According to PBEsol, Mg_6/TiO2(110) (rutile, clean surface) (prior to any reaction with the substrate) (remark: the same calculation in r2SCAN+rVV10 missed its lab check; a larger cell may hold a lower, longer shape; rests on an intact structure that is metastable against reacting with the surface; depends on the slab's thickness) has an energy of the heaped or upright form relative to the flat-lying form of 0.06 eV.
At the r²SCAN+rVV10 level, the band of the rock of CH3 bonded to Si (the highest in wavenumber of 3 such; 2 modes per cell) at the reacting site after the step O-H* + SiMe3(NC4H8) → O-SiMe2(NC4H8)* + CH4 on amorphous SiO2 with 4.1 OH per nm² (1.5 nm² cell) (remark: one small patch, and a learned potential made the glass; the product may have lower forms) shows a relative contribution of the named vibration to the band of 65 %.
According to r²SCAN+rVV10, the etch step (*Ge)2GeI2 + I(g) → (*Ge)GeI3 + *Ge• (I• breaking the Ge-Ge back bond; once the site has reacted with 1 HI) on Ge(100)-(2×1), with one H on each dimer atom (1.28 nm² cell) (remark: this method missed its lab check on barriers; a structure isn't fully relaxed; its electronic state is in doubt; semilocal DFT tends to lower or remove radicals' barriers; the saddle may be that of another motion) has an activation energy from an intermediate of 0.12 eV, an energy barrier for the back reaction of 0.29 eV and an overall energy barrier (largest energy rise from any state to any later state) of 0.12 eV.
According to BEEF-vdW on rev-vdW-DF2 geometries, an ordered monolayer of the phosphonic acid C11H25O3P (R-PO(OH)2 → RPO3H* + ½ H2, R = undecyl) on pristine Ir(111) (surface density 4.49 molecules per nm², 2 in each cell) (remark: not checked against measurements; a thicker slab probably binds a little more strongly) has an energy change per molecule on reaction of the gas with the uncoated surface (negative if energy is released) of -1.49 eV.
At the r²SCAN+rVV10 level, a Si DB with three O nearest neighbours near the Si(111)/SiO2 interface (model #2) (1.2 Å into the amorphous SiO2 from interface 1, total charge 0, reaction: Si• + H2 → Si-H + H) (remark: one path at one site in one model; the same calculation in HSE06 missed its lab check) shows an initial-state energy relative to the isolated neutral dangling bond and gas-phase H2 of -0.08 eV, an apparent reaction barrier measured from the isolated neutral dangling bond and gaseous H2 of 0.34 eV, an E_FS − E(DB⁰) − E(H2, gas) of 0.24 eV and a reaction energy at infinite separation of reactants and products of 0.41 eV.
According to r2SCAN, Re in solid solution in PtAl2 in No. 225 (chemical-potential range limited by precipitation of the pure elements or by vacancies forming spontaneously, without other compounds as competing phases) (remark: this method missed its lab check; this route is in doubt) has a Pt-rich equilibrium activation enthalpy of diffusion via V_Al, with its most stable site as the zero of energy of 2.80 eV and an equilibrium activation energy for diffusion by the Al vacancy mechanism, relative to its most stable site (Al-rich limit) of 6.27 eV.
At the r2SCAN level, diffusion of the pair of substitutional Cl and a vacancy on Si sites along the (114)[1-10] symmetric tilt grain boundary in C11b MoSi2 (remark: not checked against measurements) shows a segregation energy relative to the same defect in bulk MoSi2 (negative = favourable) of -3.22 eV.
According to DD-PBE0 on HSE06 geometries, Cl on O's site next to interstitial F in monoclinic ZrO2 in P21/c (charge -1, spin 1/2, on the O site with 3 Zr at a mean 2.09 Å, about C1 symmetry, nucleus: F with 3 Zr at 2.14 to 2.56 Å and 1 O at 2.29 Å, part of the defect, 3.37 Å from the atom with the most spin) has a Fermi contact hyperfine constant for ¹⁹F of 18.4 MHz, an axial component b of the fluorine-19 hyperfine interaction (A∥ = a_iso + 2b) of 5.44 MHz and a site spin magnetisation (Voronoi-cell integration) of 0.009 electrons.
According to r2SCAN, a Ga atom (bonded to 4 O; 3.42 Å from the defect) at interstitial H (charge -1; as a hydroxyl; nearest metals Ga at 2.5 Å, In at 2.6 Å, In at 2.7 Å, In at 3.0 Å and In at 3.2 Å) in non-crystalline In–Ga–Zn oxide with [In]:[Ga]:[Zn] = 2:3:1 (remark: not checked against measurements; a learned potential made the glass; it may ionize in a larger cell; metals trap two of the electrons, and in HSE06 such forms are almost never as stable as charge +1; without the cell's charged background, about 0.2 eV higher per unit of positive charge; with the core hole its sign may differ) has an initial-state Ga 1s core-level binding energy shift relative to the Ga average in the defect-free film of -0.36 eV and an initial-state contribution to the Ga 1s binding energy shift, referenced to the same atom with no defect present of -0.04 eV.
According to r²SCAN+rVV10//rev-vdW-DF2, CH3C(CH3)N adsorbed on Al/Cu-terminated θ-CuAl2 (101) slab (remark: the same calculation in rev-vdW-DF2 missed its lab check) has an E_form (ref. CH4(g), NH3(g), H2(g)) of 2.08 eV.
According to r²SCAN+rVV10, the band of the Ge-Si stretch of SiH2 bonded to Cl and Ge (one mode per cell) at the reacting site after the step SiH3Cl(g) → SiH2Cl* + H* (at neighbouring atoms of two dimers in one row (bare Si and bare Ge)) on bare Si(001)-2×1 (2.4 nm² surface cell) (remark: the product may have lower forms) has a harm. freq. of 355 1/cm and a harmonic wavenumber with deuterium substituted for hydrogen of 342 1/cm.
At the TASK on r²SCAN+rVV10 geometries level, O-doped 2H-MoTe2 (P63/mmc) with 2.08% of Te sites substituted (5.4×10²⁰ cm⁻³) (layered bulk, neutral dopants in a periodic supercell, undoped r2SCAN+rVV10 lattice parameters, without SOC) (remark: not checked against measurements; other states lie between the host-like edges) shows an energy separation of filled and empty bands in the doped crystal at the calculated k-points of 0.916 eV.
According to r²SCAN+rVV10//rev-vdW-DF2, scission of CCHCHCC* into CHCHC* and C2* on Al-terminated ZrAl3 (110) in the D0₂₃ (ZrAl3-type) structure (remark: not checked against measurements) has a ΔE of reaction with adsorbates at infinite separation of 0.57 eV.
At the r²SCAN on r²SCAN+rVV10 geometries level, a freestanding (0001)-oriented α-Al2O3 (corundum structure, R-3c) film 7 cation layers thick (hkl for a, b, c = 4.8, 4.8, 13.0 Å, (2×2) lateral supercell, no adsorbates, 2 Ca_Al and 1 V_O in each 78 Å² surface cell, dopants in cation layer 1) (remark: not checked against measurements) shows a solution energy (taking up rock-salt CaO and giving off corundum) of 0.324 eV per Ca and a doping-induced change in the vacuum level difference (dopant-side surface minus opposite surface) of 1.22 eV.
According to r²SCAN+rVV10//rev-vdW-DF2, the reaction CH2C(CH2)NH2* → CH2C(CH2)NH* + H* on Ni/Si-terminated NiSi(010) (axes b < a < c) (remark: the same calculation in rev-vdW-DF2 missed its lab check) has an activation energy from the adsorbed reactant of 0.87 eV.
At the r²SCAN+rVV10 level, one triplet O2 molecule in As2Se3 glass (transition state with closest guest–host pair O···As at 2.64 Å, in one cell's bottleneck centred 2.51 Å from the nearest atom of the glass without the guest) (remark: a learned potential made the glass; the search can miss sites where the gas takes an electron or reacts; what the saddle joins is unconfirmed; the barrier is only a lower bound for its path) shows a guest harm. vib. freq. (highest, glass fixed) of 1460 1/cm, a 2nd highest guest harmonic frequency in the frozen-host approximation of 190 1/cm, a harmonic vibrational frequency of the guest's 3rd highest mode with the glass atoms frozen of 160 1/cm, a 4th highest guest harmonic frequency in the frozen-host approximation of 130 1/cm and a 5th highest guest harmonic frequency in the frozen-host approximation of 130 1/cm.
At the rev-vdW-DF2 level, Zr in place of one N atom 4.8 Å below the N-terminated ε-TaN(10-11) surface (Zr relaxes off the site) (remark: metastable, as a structure with a displaced host atom lies over 1 eV lower) shows a Zr z-coordinate relative to the top atoms of the clean slab (positive towards vacuum) of -4.54 Å, a Δr(Zr) relative to the lattice site of 0.97 Å, a r(Zr–nearest N) of 2.31 Å, a r(Zr–nearest Ta) of 2.31 Å, a Bader effective charge of Zr of 0.45 e and a max. host atom displacement of 0.75 Å.
At the HISS level, an O vacancy with added NH near the interface of amorphous HfO2 on amorphous InGaZn4O7 (0.6 Å into the amorphous InGaZn4O7 from interface 1) (remark: one site in one model; shallow levels aren't counted; the passivant doesn't stay bonded at the defect; includes a wider rearrangement of the stack; a more oxidized form may be more stable; its depth differs with its charge) shows a lowest-formation-energy charge state with the Fermi level at the valence band edge of amorphous InGaZn4O7 of 6 e.
At the PBE0-D3(BJ)//ωB97X-D3(BJ) level, TaHI4 + H2 → TaH2I3 + HI (gas-phase protonolysis) (remark: the same calculation in ωB97M-V missed its lab check on activation energies; the saddle lies below the separated products) shows an activation enthalpy at 298 K relative to the separated reactants on the singlet surface of 120.7 kJ mol⁻¹.
At the PBEsol on HSE06 geometries level, the model's 7 O atoms bonded to four Hf in the amorphous HfO2 in a stack of HfO2/SiO2 on Si0.5Ge0.5(001) strained to Si (remark: atoms' shifts narrowly missed their lab check; one small model of the interface; the alloy is an ordered stand-in; includes this model's interface dipole) shows a mean ΔE_B(O 1s) (initial state, relative to mean E_B inside amorphous SiO2 on the channel top surface) of 0.11 eV, a minimum O 1s core-electron binding energy (CEBE) shift in the initial-state picture, relative to the mean CEBE inside the amorphous SiO2 atop the channel of -0.25 eV and a highest O 1s binding-energy shift in the initial-state approximation, referenced to the average inside the amorphous SiO2 on top of the channel of 0.57 eV.
At the DD-r²SCAN level, a Hf atom occupying a La lattice site (Hf_La) in A-type La2O3 (net magnetization 1 μB (q = 0), 0 μB (q = -1), metastable geometry for q = 0) (remark: one charge is never the lowest (negative U); the host also self-traps holes; such values missed their lab check) shows a vertical PL energy, valence band hole captured by the defect at q = -1 of 4.54 eV.
According to r2SCAN, a Ge atom occupying a Zn lattice site (Ge_Zn) in zinc-blende ZnSe (minimum-energy configuration at every charge state) (remark: not checked against measurements) has a (+2/+1) charge transition level above the VBM of 0.65 eV, a pressure coefficient of ε(+2/+1) − E_V of 0 meV/GPa and a pressure coefficient of the energy separation from the (+2/+1) level up to the CBM of 66 meV/GPa.
According to r²SCAN ΔSCF on HSE06 geometries, an O atom (bonded to 2 Si at 1.68 Å with an angle of 145°; 3.7 Å from the defect's centre; 2.7 Å into the amorphous Si4O5N2 from the other interface) at interstitial H (charge +1; 4.9 Å into the amorphous Si4O5N2 from the interface) in a stack of Si4O5N2 on Si(001) (remark: atoms' shifts narrowly missed their lab check; one small model of the interface) has a ΔBE (O 1s, same atom, with defect minus without) of 0.46 eV.
At the ωB97M-V/SMD//B3LYP-D4 level, the first transition state in the aqueous cleavage of the Si-O bond of Si(CH3)2(OH)-OH (a cluster model of a low-k organosilicate) by acid hydrolysis with H3O⁺ (3 further explicit waters, etchant at 1 mol/L, associative path; at this point: Si-O forms and H transfer) shows a Wiberg bond index (WBI) for the Si-O bond to the departing group of 0.50, a central Si atomic charge (IAO) of 1.69 e, an IAO partial charge of the leaving oxygen atom of -0.71 e and a Wiberg bond index of the forming Si–O bond of 0.18.